Formula; Symmetry; System; Functional; Remark; Result
Nb3SiN; Cmcm; (110) surface, 12.5 Å film; r2SCAN; -; surface energy 2.5 J/m2
CaHfZrIr2; I-4m2; -; LDA; -; volume 21 Å³/atom
trigonal Bi₂TiHf₃P₂(11-20) slab; P3m1; 9.4 Å thin film; GAM; -; work function 4.0 eV
monoclinic Hg₂ZnSe₃; Cm; -; N12; -; volume 27 Å³/atom
tetragonal FeTa₄P; P4/mcc; platinum dopant on an iron site, 1/4 substitution; MS-PBEl; -; density of states within about 0.4 eV of the Fermi level 0.757 states/eV per atom
Ag2SiSe3; Cmc21; (100) surface, 12.0 Å film; HSE06; -; computed smallest direct gap 2.187 eV
La2Pd2Bi; P4/mbm; neutral Pd vacancy, 30-atom cell; PBEsol; -; density of states within about 0.4 eV of the Fermi level 0.629 states/eV per atom
D019 GaFe₃; -; silver dopant on a gallium site, 1/6 substitution; PBEsol+DMFT; -; "largest lasting moment of a d shell in the paramagnet 1.607 μB; largest instantaneous moment of a d shell 2.255 μB"
trigonal nickel perrhenate; P-3m1; two-dimensional structure, 1 monolayer; rMS-RPBEl; doubtful: it includes the strain energy of another functional's geometry; formation energy -1.3 eV/atom
orthorhombic Co₃TaTi₂; Imma; -; PET-OMat-S (machine-learned potential); -; formation energy -0.3 eV/atom
rhombohedral Al₄InAsSb₄; R3m; neutral antimony monovacancy (site 2 of 4), pure-element reservoirs, 70-atom supercell; SCAN+rVV10; doubtful: it includes the strain energy of another functional's geometry; formation energy 2.8 eV
VGeO4; I-4; neutral Ge vacancy, 30-atom cell; r2SCAN; -; "net spin moment of the cell 1 μB; largest spin moment on one atom 0.782 μB"
tetragonal indium(III) arsenide; P4₂/mnm; neutral hydrogen interstitial, 32-atom supercell, In-rich conditions; HSE06; doubtful: it includes the strain energy of another functional's geometry; formation energy 1.6 eV
orthorhombic Co₁₂W₂TaTi; Amm2; -; SOGGA11; -; density of states within about 0.4 eV of the Fermi level 0.987 states/eV per atom
rhombohedral Fe₈Nb₃Zr; R3m; hafnium dopant on a zirconium site, 1/4 substitution; r2SCAN; -; "lattice constant a 4.908 Å; lattice constant c 24.08 Å; mean distance from the doped site to its 16 nearest neighbours 2.917 Å; change in volume per atom -0.205 %"
tetragonal Al₂Co₃Ti₅(1 1 0) slab; P4/mmm; 4.0 Å thin film; r2SCAN; doubtful; work function 4.1 eV
orthorhombic Hg₂Cd₃SeTe₄(1 0 0) slab; Imm2; 6.8 Å thin film; PBEsol; -; ionization energy 5.1 eV
tetragonal AlPd₂Zr₃(1 1 0) slab; P4/mmm; 8.5 Å thin film; optB88-vdW; -; density of states within about 0.2 eV of the Fermi level 1.190 states/eV per atom
triclinic Pb₄Sr₂O₄BrCl₃; P1; -; B1WC; -; computed band gap 3.4 eV
orthorhombic InGa₂NiLu₃Ge₂; Amm2; -; r2SCAN; -; "density of states within about 0.4 eV of the Fermi level 0.395 states/eV per atom; energy of mixing from Lu3NiGa2Ge3 and Lu3NiGa2In3 in the P-62m structure 8.784 meV/atom"
hexagonal Ni₅Ir(10-10) slab; P-62m; 11.3 Å thin film; LDA; -; work function 4.8 eV
CaAu2Al; P63/mmc; -; PBEsol; -; density of states within about 0.4 eV of the Fermi level 0.398 states/eV per atom
Mg3CdZn2S6; R3m; neutral Mg vacancy (site 2 of 3), 48-atom cell, from the pure elements; PET-OMat-S (machine-learned potential); -; formation energy 5.1 eV
trigonal WTiN₂; P3m1; -; r2SCAN; -; "lattice constant a 3.071 Å; lattice constant c 11.64 Å"
monoclinic nickel metasilicate; C2/c; -; PBEsol; -; computed band gap 0.8 eV
tetragonal Pt₃RhZr₂Si₄; P-4m2; hafnium dopant on a zirconium site, 1/8 substitution; PBEsol; -; substitution energy 0.4 eV
orthorhombic PdSc₃O(1 1 0) slab; Cmcm; 6.4 Å thin film; PBEsol; -; surface energy 1.5 J/m2
Sr2ZnNSb; P21/m; In substituting for Zn, 1 in 8; LDA; doubtful: it includes the strain energy of another functional's geometry; substitution energy 1.0 eV
tetragonal Cu₅Pt₂Rh; I4/mmm; neutral rhodium-on-copper antisite (next to 6 Cu, 4 Pt and 2 Rh), 32 atoms per supercell; HSE06; -; density of states within about 0.4 eV of the Fermi level 0.531 states/eV per atom
tetragonal NiCo₂Fe₂(1 0 0) slab; I4mm; 3.7 Å thin film; HSE06; doubtful: the run may have ended in a false, metastable or unconverged electronic or spin state; work function 3.8 eV
TiGeO4; C2/m; (110) surface, 3.5 Å film; HISS; -; ionization energy 9.7 eV
orthorhombic ZnCo₃Y₄; Pmm2; -; r2SCAN; -; "density of states within about 0.4 eV of the Fermi level 0.795 states/eV per atom; spin polarisation near the Fermi level -25.33 %; largest spin moment on one atom 1.580 μB"